{"compound": "zirconium disilicide", "space_group": "Cmcm", "system": "vacancy-assisted Ti migration, on Zr's site, paired with a vacancy of Zr, axes c < a < b", "method": "RPBE on r²SCAN geometries", "remark": "not checked against measurements; activation energies built on it missed their lab check", "barrier to migration parallel to the (010) plane [eV]": 4.71, "upper limit on the migration energy for diffusion in all three dimensions [eV]": 5.51, "maximum saddle-point energy of the dopant-moving jumps, with the lowest dopant–vacancy pair as zero [eV]": 4.71}
{"compound": "Ni2Si", "space_group": "Pnma", "system": "Cu migration by the vacancy mechanism, on Ni's site, paired with a vacancy of Ni, axes b < a < c", "method": "optB86b-vdW on r²SCAN geometries", "remark": "not checked against measurements; activation energies built on it missed their lab check", "E_m along [010] [eV]": 1.15, "upper bound on E_m for in-plane migration in (100) [eV]": 1.24, "upper limit on the migration energy for diffusion in all three dimensions [eV]": 1.37, "maximum saddle-point energy of the dopant-moving jumps, with the lowest dopant–vacancy pair as zero [eV]": 1.15}
{"compound": "theta-aluminum oxide", "space_group": "C2/m", "system": "interstitial Ni (Ni_i) diffusion, path: the lowest for long-range travel along one line, charge +2", "method": "DFT (PBEsol)", "remark": "not checked against measurements", "activation barrier for hopping [eV]": 0.58}
{"compound": "Ni", "space_group": "Fm-3m", "system": "Ge migration by the vacancy mechanism, path: the lowest for long-range travel, on Ni's site, paired with a vacancy of Ni", "method": "DFT (PBEsol)", "activation barrier for hopping [eV]": 1.23}
{"compound": "tantalum mononitride", "space_group": "P-6m2", "system": "vacancy-assisted Pd migration, on N's site, paired with a vacancy of N", "method": "RPBE on r²SCAN geometries", "remark": "not checked against measurements; activation energies built on it missed their lab check", "barrier to migration parallel to the (001) plane [eV]": 3.59, "upper limit on the migration energy for diffusion in all three dimensions [eV]": 4.20, "maximum saddle-point energy of the dopant-moving jumps, with the lowest dopant–vacancy pair as zero [eV]": 0.98}
{"compound": "TiSi", "space_group": "Pnma", "system": "Cu migration by the vacancy mechanism, on Ti's site, paired with a vacancy of Ti, axes b < c < a", "method": "RPBE on r²SCAN geometries", "remark": "not checked against measurements; activation energies built on it missed their lab check", "E_m along [010] [eV]": 2.93, "upper limit on the migration energy for diffusion in all three dimensions [eV]": 3.38, "maximum saddle-point energy of the dopant-moving jumps, with the lowest dopant–vacancy pair as zero [eV]": 1.06}
{"compound": "zirconium mononitride", "space_group": "Fm-3m", "system": "vacancy-assisted Sc migration, on Zr's site, paired with a vacancy of Zr", "method": "PBEsol on r²SCAN geometries", "remark": "not checked against measurements; activation energies built on it missed their lab check", "migration barrier in all three dimensions [eV]": 4.56, "maximum saddle-point energy of the dopant-moving jumps, with the lowest dopant–vacancy pair as zero [eV]": 3.86}
{"compound": "diffusion of the interstitial B along the Σ3 (111)[1-10] symmetric tilt grain boundary in CsCl-type RhAl", "method": "r2SCAN meta-GGA", "remark": "not checked against measurements", "E_m along [1-10] [eV]": 1.53, "E_m along [11-2] [eV]": 1.53, "lowest activation energy for migration along the boundary minus that in the bulk [eV]": 0.88, "migration barrier in the easiest direction minus the bulk's, plus the segregation energy [eV]": -2.36}
{"compound": "nickel monoaluminide", "space_group": "Pm-3m", "system": "vacancy-assisted Os migration, starting from Os on Al's site and a vacancy of Al, whose lowest pair has Os moved to Ni's site", "method": "PBEsol on r²SCAN geometries", "remark": "not checked against measurements; a lower, disordered structure isn't counted; an upper bound; activation energies built on it missed their lab check", "migration barrier in all three dimensions [eV]": 1.97, "maximum saddle-point energy of the dopant-moving jumps, with the lowest dopant–vacancy pair as zero [eV]": 1.25}
{"compound": "gallium(III) phosphide", "system": "interstitial Sn (Sn_i) diffusion, path: the lowest for long-range travel, charge +2", "method": "DFT (PBEsol)", "remark": "not checked against measurements", "activation barrier for hopping [eV]": 1.14}